{"formula": "GaN(101̄0) [P6₃mc] with a SrZn₂As₂(101̄1) [P3̄m1] overlayer", "xc": "r2SCAN+rVV10 with HSE06 band edges", "valence-band offset (film minus the substrate) [eV]": 2.09, "conduction-band offset (film minus the substrate) [eV]": -0.02}
{"formula": "TiAl₃(001) [I4/mmm]/Hf₃Ge(100) [P4₂/n] interface", "xc": "r2SCAN+rVV10", "work of separation per unit area [J m⁻²]": 3.31, "smallest cross-interface atomic separation [Å]": 2.57, "Φ(film) − Φ(substrate) [eV]": 0.62}